Computed values

We ran DFT (r2SCAN) on a selenium-on-sulfur substitution in rock salt scandium monosulfide (with 6.25% selenium) and found that its lattice parameter a is 5.227 Å and its relative change in volume per atom is 1.066 %.
We ran DFT (r2SCAN) on a lead-on-indium substitution in tetragonal Ti$_2$In [No. 139] (1 in every 9 substituted) and found that its density of states within about 0.4 eV of the Fermi energy is 0.871 states/eV per atom.
When the (11$\bar{2}$0) surface plane of rhombohedral Sc$_2$InS [No. 166] (5.3 Å slab) is calculated with hybrid DFT (HSE06), the WF is 3.2 eV.
We ran PET-OMAD-S (machine-learned potential) on Sn substituting for As (site 1 of 7) in InAl7As7Sb [Cm] (1 in 21) and found that its substitutional energy is 2.0 eV.
When the (001) surface of Zr2Nb2C3 [C2/m] (5.3 Å film) is calculated with DFT (LDA) (remark: doubtful: it includes the strain energy of another functional's geometry), the specific surface energy is 2.7 J m⁻².
When tetragonal RhCo$_2$Pt [No. 119] is calculated with optB88-vdW (remark: doubtful: it includes the strain energy of another functional's geometry), the formation energy is 0.0 eV per atom.
When the (0001) surface plane of rhombohedral TaNi$_3$ [No. 166] (6.4 Å slab) is calculated with HISS (remark: doubtful: it includes the strain energy of another functional's geometry), the specific surface energy is 2.6 J m⁻².
We ran DFT (PBEsol) on a neutral Ca vacancy (5-fold site) in Ca4Pt3 [R-3m] (28-atom cell, Pt-rich) and found that its defect formation enthalpy ΔH$_f$ is 0.9 eV.
When the (11$\bar{2}$0) surface plane of hexagonal Nb$_4$AlC$_2$P [No. 187] (6.4 Å slab) is calculated with BEEF-vdW (remark: doubtful: it includes the strain energy of another functional's geometry), the specific surface energy is 2.6 J m⁻².
When the (11$\bar{2}$0) surface plane of hexagonal vanadium digermanide [No. 180] (4.0 Å slab) is calculated with BEEF-vdW, the WF is 4.7 eV.
When a (001) film of Au$_3$Ag$_6$In$_2$ (ca. 10 Å thick, in the ordered crystal's own setting) is calculated with mBEEF, the WF is 4.3 eV.
We ran hybrid DFT (HSE06) on tetragonal Sr$_2$IrNiO$_6$ [No. 87] and found that its largest on-site spin moment is 1.786 μ_B.
When a neutral platinum antisite on the scandium site (11-fold site) in trigonal Sc$_6$PtTe$_2$ [No. 157] (27-atom supercell) is calculated with r2SCAN+SOC, the density of states within about 0.4 eV of the Fermi energy is 0.853 states/eV per atom.
We ran DFT (r2SCAN) on the (110) surface of Ta3WMn2 [P4/mmm] (8.7 Å film) and found that its density of states within about 0.2 eV of the Fermi energy is 0.769 states/eV per atom.
When the (010) surface plane of orthorhombic V$_3$Cu [No. 65] (9.7 Å slab) is calculated with DFT (r2SCAN), the density of states within about 0.2 eV of the Fermi energy is 0.979 states/eV per atom.
When Ta13W3 [Amm2] is calculated with DFT (PBEsol), the density of states within about 0.4 eV of the Fermi energy is 1.119 states/eV per atom.
When the (100) surface plane of tetragonal Mg$_2$HfGa$_5$ [No. 139] (4.0 Å slab) is calculated with DFT (r2SCAN), the mean nearest-neighbour distance is 2.758 Å, the slab thickness between the outermost nuclei is 3.082 Å and the shortest interatomic contact is 2.694 Å.
We ran BLYP on K2Ag2ZrTe4 [C222] (remark: doubtful) and found that its electron effective mass is 0.54 m_e.
When a neutral missing tin atom in rhombohedral Cd$_3$Sn$_3$WO$_{12}$ [No. 146] (38-atom supercell, referenced to the pure elements) is calculated with BLYP (remark: doubtful: it includes the strain energy of another functional's geometry), the defect formation enthalpy ΔH$_f$ is 9.2 eV.
When a sheet of silicon diphosphide is calculated with PBEsol+D3, the E$_{vac}$ − E$_{CBM}$ is 4.3 eV.
We ran DFT (PBEsol) on a lead-on-antimony substitution in cubic CoZnSb [No. 216] (1 in every 8 substituted) and found that its substitutional energy is 1.1 eV.
We ran CAM-B3LYP on hexagonal GaAl$_2$P$_3$ [No. 186] and found that its calculated maximum gap around the Fermi energy is 5.123 eV and its calculated E$_{gap}$ (HOMO-LUMO) is 5.123 eV.
When orthorhombic TiVO$_4$ [No. 51] is calculated with BEEF-vdW, the density of states within about 0.4 eV of the Fermi energy is 0.314 states/eV per atom, the spin polarization near the Fermi level is 94.32 % and the largest on-site spin moment is 1.036 μ_B.
When a sheet of monoclinic ordered MoSe$_{0.5}$Te$_{1.5}$ [No. 12] (1L nanosheet) is calculated with hybrid DFT (HSE06), the calculated smallest direct gap is 1.588 eV.